Compound	Space group	System	Functional	Calculated min. direct gap [eV]
triclinic C34H44	P-1, No. 2	at 0.5 GPa	BEEF-vdW	1.538